| formula | case | method | remark | ΔE from the pre-impact slab and free projectile to the relaxed slab and everything that left it, at rest [eV] |
|---|---|---|---|---|
| chlorine-terminated silicon (100) in the 2×1 reconstruction (one Cl at each end of every dimer) | one impact of a neutral 25 eV Ar atom, normal incidence, aim point 0.1 Å from the highest-lying Si, line–atom distances 0.75 Å (Cl, 1.9 Å above top) and 0.10 Å (Si, at top), 0 K slab | r2SCAN+rVV10 on r2SCAN geometries | not checked against measurements; a longer run might end differently; one trajectory, not a mean; too near zero to tell its sign | 0.01 |
| fluorinated (-111)-oriented surface of monoclinic-phase HfO₂ with fluorine at 18.3 atoms per square nanometre | one impact of a neutral 75 eV Ar atom, incident along the normal, aimed at a point 0.1 Å from the middle of the widest gap between the top atoms, on a line that passes 1.73 Å from F 1.0 Å above the top and 1.85 Å from F 0.3 Å above the top, slab at 0 K | r²SCAN | not checked against measurements; an atom too slow to escape was removed all the same; one trajectory, not a mean | 9.43 |